DFT results

one Mo atom on suspended single-layer 1H-MoSe₂ with one O substituting for Se on the upper side, deposited from above, final relaxed position, 81 atoms in the periodic sheet by r2SCAN+rVV10 → E_HOMO − E_vac (atom side) -4.58 eV, LUMO energy relative to the vacuum level on the atom's side -4.00 eV